Calculated properties

Formula; Case; Method; Remark; Result
the reaction Ir(EtCp)(CO)2* → Ir(CO)2* + (EtCp)* on Ir(111) precovered with 1.9 (EtCp) per nm²; 1.61 nm² cell; RPBE//rev-vdW-DF2; the barrier may be too high, as the path starts above the reactants' lowest state; "transition-state energy relative to the gas-phase reactant 1.04 eV; change in apparent activation energy relative to the clean surface, both measured from the gas phase 1.83 eV"
dissociation of adsorbed N₂O into adsorbed NO and N on CH₂CHCHCH₂-precovered Mo(110) (1.8 CH₂CHCHCH₂ per nm²); A = 1.12 nm²; rev-vdW-DF2; "this method missed its lab check on clean surfaces' barriers; the layer has a lower arrangement that the search missed; the layer rearranges into a higher form than its reference, and a lower one may exist"; transition-state energy relative to the gas-phase reactant -2.44 eV